Simulation summary

Formula & Symmetry & Case & Functional & Remark & Result & experiment \\
\hline
Si$_{8}$Ge$_{3}$C$_{3}$Sn$_{2}$ & #6 & - & SCAN & doubtful: it includes the strain energy of another functional's geometry & mixing enthalpy with respect to R3m Si$_{4}$C$_{3}$Sn and R3m Si$_{4}$Ge$_{3}$Sn 169.8 meV per atom & - \\
francium cadmium phosphide FrCdP & #129 & - & r²SCAN & - & ΔE$_{f}$ -0.42 eV atom⁻¹ & - \\
Zr5S2 & C2/c & (001) surface, 15.9 Å film & HSE06 & doubtful: it includes the strain energy of another functional's geometry & γ$_{surf}$ 1.74 J m⁻² & - \\
Ta$_{2}$WCo$_{5}$ intermetallic & #47 & - & r²SCAN & - & mean density of states in a window of roughly ±0.4 eV centred on E$_{F}$ 0.904 states/eV per atom & - \\
ScPb intermetallic & #62 & - & MS-B86bl & - & mean density of states in a window of roughly ±0.4 eV centred on E$_{F}$ 0.651 states/eV per atom & - \\
barium vanadium oxide Ba$_{3}$V$_{4}$O$_{13}$ & #15 & bromine-for-oxygen substitution (Br$_{O}$) (site 1 of 7), 1 in 26 & r²SCAN & - & total spin moment per cell 1 μB; largest on-site spin moment 0.354 μB & - \\
ZrTiPdIn intermetallic & #99 & neutral titanium antisite on the indium site (TiIn), 32-atom cell & r²SCAN & - & mean density of states in a window of roughly ±0.4 eV centred on E$_{F}$ 1.035 states/eV per atom & - \\
RuCuAl$_{4}$ intermetallic & - & (100) thin film, about 12 Å thick, with In for the outermost Al & r²SCAN & - & WF 4.08 eV & - \\
SrLa$_{7}$ intermetallic & #71 & - & r²SCAN+SOC & - & mean density of states in a window of roughly ±0.2 eV centred on E$_{F}$ 1.546 states/eV per atom & - \\
Ti$_{2}$Co$_{3}$Ir$_{3}$ intermetallic & #166 & - & PBEsol & - & ΔE$_{f}$ -0.48 eV atom⁻¹ & - \\
hafnium nickel silicide Hf$_{3}$Ni$_{4}$Si$_{4}$ & #71 & zirconium-for-hafnium substitution (ZrHf) (6-fold site), 1 in 9 & PBEsol & - & substitutional energy -0.32 eV & - \\
sodium silver fluoride NaAgF$_{2}$ & #166 & - & r²SCAN & - & calculated band gap E$_{g}$ 2.44 eV & - \\
indium gallium antimonide In$_{2}$Ga$_{3}$Sb$_{5}$ & #119 & neutral vacancy on the gallium sublattice (VGa) (site 2 of 2), 30-atom cell & HSE06 & - & calculated largest gap near E$_{F}$ 0.344 eV; calculated occupied-unoccupied gap 0.000 eV & undoped Ga0.6In0.4Sb (alloy, F-43m): band gap = 0.4 eV (polycrystal, 300 K, electrical and optical) \\
Mo$_{4}$Cr$_{3}$ intermetallic & #139 & - & PBEsol & without LO-TO splitting & maximum zone-center phonon frequency (no LO-TO splitting) 291 cm^-1 & - \\
Po2SO3 & Pn-3m & - & LDA & - & atomic volume 16.5 Å3/atom & - \\
strontium scandium titanium oxide Sr$_{3}$ScTi$_{2}$O$_{9}$ & #164 & neutral vacancy on the titanium sublattice (VTi), 30-atom cell, from the pure elements & r²SCAN+SOC & doubtful: it includes the strain energy of another functional's geometry & defect formation energy 18.16 eV & - \\
MnSn2O2Cl2 & C2/m & sheet, 1 layer & r²SCAN & not the ground state & valence band maximum below the vacuum level 5.35 eV & - \\
Co$_{2}$AgCu intermetallic & #160 & (11$\bar{2}$0) facet, 7.8 Å film & r²SCAN & - & WF 4.25 eV & - \\
SrPtGa intermetallic & #187 & silicon-for-gallium substitution (SiGa), 1 in 8 & PBEsol & doubtful & substitutional energy -0.31 eV & - \\
Na$_{2}$Fe$_{2}$OSe$_{2}$ & #139 & (100) facet, 10.0 Å film & r²SCAN & - & γ$_{surf}$ 0.67 J m⁻² & - \\
Pt$_{2}$SnBi intermetallic & #187 & (11$\bar{2}$0) facet, 4.2 Å film & r²SCAN+SOC & doubtful & WF 4.21 eV & - \\
Sr$_{2}$Ag$_{3}$InBi$_{4}$ intermetallic & #21 & magnesium-for-silver substitution (MgAg) (4-fold site), 1 in 9 & SOGGA & doubtful: it includes the strain energy of another functional's geometry & substitutional energy -0.28 eV & - \\
Ti$_{8}$Ta intermetallic & #139 & (110) facet, 6.1 Å film & vdW-DF-C09 & doubtful: it includes the strain energy of another functional's geometry & γ$_{surf}$ 2.07 J m⁻² & - \\
Mg$_{2}$SSe & #122 & (110) facet, 12.3 Å film & HISS & - & conduction band minimum below the vacuum level 2.86 eV & - \\